First-principles data

crystal & space group & system & functional & remark & result \\
\hline
alpha-quartz GeO$_{2}$ & - & Ge vacancy (VGe), charge -1, spin 1/2, about C1 symmetry, nucleus: Ge with 4 O at 1.74 to 1.77 Å, 1.77 Å from the atom with the most spin & PBEsol on HSE06 geometries & this charge is never the stable one; another electronic state than HSE06's; the isotropic part lacks core polarization & a$_{iso}$(⁷³Ge) 25.1 MHz; ⁷³Ge anisotropic hf coupling A$_{aniso}$ (A∥ = A$_{iso}$ + 2A_aniso) 0.11 MHz \\
isolated slab with 5 metal-atom layers built from bulk ferroelectric Pca21 HfO$_{2}$ in the (111) orientation & - & polar c axis, OH⁻ groups added to the positive face and H⁺ ions to the negative face, 1 of each per 45 Å² surface cell & r²SCAN+rVV10 & not checked against measurements & average cation Bader charge in cation layer 1 (counted from the positive polar surface) 2.64 e; average cation Bader charge in cation layer 2 (counted from the positive polar surface) 2.66 e; average cation Bader charge in cation layer 3 (counted from the positive polar surface) 2.67 e; average cation Bader charge in cation layer 4 (counted from the positive polar surface) 2.67 e; average cation Bader charge in cation layer 5 (counted from the positive polar surface) 2.64 e \\
gas-phase reaction Mo(iPr-amd)3 + H2 → MoH(iPr-amd)2 + HiPr-amd & - & iPr-amd: N,N'-diisopropylacetamidinato & r²SCAN-D4//PBE0-D3(BJ) & not checked against measurements; the saddle lies below the separated products; oxidative addition wasn't searched & one-step activation enthalpy at 298 K relative to the separated reactants 98.7 kJ/mol \\
rock-salt TiN & Fm$\bar{3}$m & In replacing Ti (InTi) & r2SCAN & not checked against measurements & relaxation volume 6.8 Å^3; slope of the defect formation energy versus biaxial strain in the (001) plane (tensile positive) -196 meV/%; strain derivative of the defect formation energy under uniaxial tension along [100] -80 meV/% \\
gaseous VO(NH2)2⁻ & - & anion of: diamidooxovanadium & ωB97M-V//ωB97X-D3(BJ) & - & spin multiplicity of the lowest electronic state 3 \\
Si(100)-(2×1), with one Cl on each dimer atom & - & etch step Cl2(g) → Cl (held as an anion, near the surface but with no covalent bond to it) + Cl (on a further Si and a further Si), with the surface's Si-Si parted (the first reaction of Cl2 near the Ge-Si back bond of (*Si)2(*SiCl)GeCl; Ge in place of the reacting Si atom), 1.18 nm² cell & rev-vdW-DF2//r²SCAN+rVV10 & not checked against measurements & reactant adsorption energy before reaction (negative means binding) -0.19 eV; reaction energy from the separated reactants to the product 0.22 eV \\
wurtzite AlN with Y on 8.33% of the cation sites & - & (0001) film at +2% biaxial strain, one quasi-random Al44Y4N48 cell & r²SCAN+rVV10 & this method missed its lab check & squared thickness-mode coupling factor k_t² 14.0 % \\
gas-phase ligand-exchange reaction SiCl$_{4}$ + AlH(CH$_{3}$)$_{2}$ → SiHCl$_{3}$ + Al(CH$_{3}$)$_{2}$Cl & - & - & PBE0-D3(BJ)//ωB97X-D3(BJ) & not checked against measurements & 298 K enthalpy of the transition structure for elementary step 2 of 2 on the singlet PES relative to infinitely separated reactants -17.6 kJ/mol \\